First-principles data

According to DFT-PBE, InAlPSb in P3m1 ((11-20) in-plane biaxial strain of -3%) has a D(E) averaged from about 0.2 eV below to about 0.2 eV above E_F of 0.092 states/eV per atom, a ΔE vs. the undeformed cell of 15.42 meV atom⁻¹ and a ⟨σ_∥⟩ (tension positive) of -2.858 GPa. According to DFT (LDA), CdI2-type PtSe2 has a D(E) averaged from about 0.2 eV below to about 0.2 eV above E_F of 0.252 states/eV per atom and a Fermi velocity averaged over the Fermi surface of 4.771 10⁵ m/s.